Simulation summary

Q: What does transition-state theory on r²SCAN+rVV10 give for the reaction Co(C5H5)* + H2 → CoH(C5H5)* + H* (with that H on an atom that held the fragment) on amorphous HfO2 carrying chemisorbed O-Co(C5H5)* (from CoCp2 + O-H*, CpH eliminated), 6.7 OH per nm² (10 Pa gas pressure, 1.19 nm² cell) (remark: not checked against measurements; one patch of a glass that a learned potential made; the precursor's own reaction is doubtful; the product can fall back, so it assumes a further step that takes 1 s; the reference surface relaxed to a lower form; with estimated vibrations)?
A: The log10 of the net rate per site in s⁻¹ at 150 °C, ignoring competing reactions is -15.9, the log10 of the net rate per site in s⁻¹ at 250 °C, ignoring competing reactions is -15.1, the log10 of the net rate per site in s⁻¹ at 350 °C, ignoring competing reactions is -14.5 and the log10 of the net rate per site in s⁻¹ at 450 °C, ignoring competing reactions is -14.2.

Task: estimate the transition-state theory on optB88-vdW//r²SCAN+rVV10 result for the reaction MoO2Cl2 → MoOCl2* + O* at a full inhibitor layer of 1-octanethiol (bound by OctSH → C8H17S* + ½ H2; 5.9 per nm²), less one molecule per cell, on Mo(110) (clean surface) (10 Pa gas pressure, 1.54 nm² cell) (remark: not checked against measurements; from a constrained structure, not a true saddle; its electronic state is in doubt; the inhibitors move aside, over an unknown barrier; the reference layer relaxed to a lower form; the top may be a constrained point on the way into the layer; with estimated vibrations).
Answer: log10 of the net rate per site in s⁻¹ at 250 °C, ignoring competing reactions 0.6, log10 of the net rate per site in s⁻¹ at 400 °C, ignoring competing reactions 0.4 and log10 of the net rate per site in s⁻¹ at 550 °C, ignoring competing reactions 0.3